β-Si₃N₄(0001) with surface group densities of 6.0 nm⁻² (OH) and 6.0 nm⁻² (NH), reaction O-[C3H9Si]* + Ru(EtCp)2 → O-Ru(EtCp)* + [C3H9Si]EtCp (Ru(EtCp)2 = bis(ethylcyclopentadienyl)ruthenium) at a full inhibitor layer of (dimethylamino)trimethylsilane (bound by SiMe3(NMe2) + H* → SiC3H9* + C2H7N; 2.0 per nm²), 1.50 nm² of surface per supercell by HSE06-D3(BJ)//r2SCAN+rVV10 (remark: not checked against measurements; from a constrained structure, not a true saddle; the slab has a lower form) => apparent barrier (transition state vs. separated reactants) 4.86 eV, transition-state energy relative to the adsorbed state 5.55 eV
amorphous Al₂O₃ with 7.2 OH per 100 Å² of surface, reaction O-H* + Ru(tmm)(CO)3 → O-Ru(CO)3(tmm·H)* (Ru(tmm)(CO)3 = tricarbonyl(trimethylenemethane)ruthenium) at a full inhibitor layer of acetic acid (bound by AcOH + OH* → C2H3O2* + H2O; 5.4 per nm²), 1.11 nm² of surface per supercell by ωB97M-V//r2SCAN+rVV10 (remark: not checked against measurements; a surface atom is drawn up, over an unknown barrier; from a constrained structure, not a true saddle; one patch of a glass that a learned potential made; the reference layer relaxed to a lower form; the slab has a lower form) => apparent barrier (transition state vs. separated reactants) 3.61 eV, transition-state energy relative to the adsorbed state 4.21 eV, inhibitor-induced shift in transition-state energy (inhibited minus uninhibited surface, each at its best site) 2.96 eV